Simulation summary

crystal & space group & functional & shear modulus [GPa] & Young's modulus [GPa] \\
\hline
LaInBi & P4/nmm & r2SCAN+rVV10 & 16 & 44 \\
Ac2NiPdIn & Amm2 & r²SCAN & 25 & 66 \\